DFT results

Q: What does r2SCAN meta-GGA give for monoclinic (P21/c) HfO2 with La on 3.12% of the cation sites and Ta on 3.12% of the cation sites (stress-free, one quasi-random Hf30LaTaO64 cell)?
A: The mean static relative permittivity at constant strain is 18.4, the minimum principal value of the static relative permittivity tensor at fixed strain is 15.1, the intermediate principal low-frequency dielectric constant at constant strain, ionic plus electronic is 19.2 and the largest principal static εr at constant strain is 21.1.

Q: What does CCSD(T)//ωB97X-D3(BJ) give for the gas-phase dissociative electron attachment e⁻ + SiH(OMe)2 → SiH(OMe) + OCH3⁻ (remark: not checked against measurements)?
A: The 0 K thermochemical limit for the reaction is 1.79 eV.

Task: estimate the r2SCAN meta-GGA result for a Sn_Si center in β-Si₃N₄ [P6₃/m] (neutral charge state).
Answer: minimum principal value of the onsite force-constant tensor Φii of the tin atom 27.4 eV/Å², intermediate principal on-site spring constant k_mid of tin 32.1 eV/Å² and on-site IFC of Sn (stiffest axis) 37.3 eV/Å²

Q: What does r2SCAN+rVV10//rev-vdW-DF2 give for the reaction Ni(Me-amd)2(g) + 2 SiH3N(CH3)2(g) → NiSi2(s) + 2 HMe-amd(g) + 2 CH3NCH2(g) + 3 H2(g) (HMe-amd: N,N'-dimethylacetamidine, Me-amd: N,N'-dimethylacetamidinate) (remark: this method missed its lab check, putting depositions too far uphill)?
A: The electronic energy change of the reaction, ΔE is 0.44 eV, the ΔrG at 200 °C, pi = 1 bar for every gas is -2.22 eV, the ΔrG at 300 °C, pi = 1 bar for every gas is -2.72 eV and the ΔrG at 400 °C, pi = 1 bar for every gas is -3.22 eV.